Calculated properties

We ran LAK on a neutral Sn-on-Ge antisite (site 1 of 2) in SnGeSiN4 (Pm) (28-atom cell, from the pure elements) (remark: doubtful: it includes the strain energy of another functional's geometry) and found that its ΔEf is 1.13 eV. When a film with its surfaces parallel to the (11-20) planes of Ga₂NAs (slab thickness of about 7 Å, indexed in the ordered cell, As atoms nearest the surface replaced with Sb) is calculated with HSE06, the calculated direct band gap is 1.209 eV. We ran r²SCAN on a film with its surfaces parallel to the (100) planes of intermetallic Hf₄PtCd (~12 Å thick ({001} of the parent tetragonal lattice), outermost Hf replaced by Nb) and found that its work function φ is 4.11 eV. When HfZr2AlC4 (Pmmm) is calculated with PBEsol, the DOS near EF (about ±0.4 eV) is 0.372 states/eV per atom, the shear modulus (VRH average) is 127.0 GPa, the VRH-averaged elastic modulus E is 319.3 GPa and the Voigt-Reuss-Hill Poisson ratio ν_VRH is 0.257.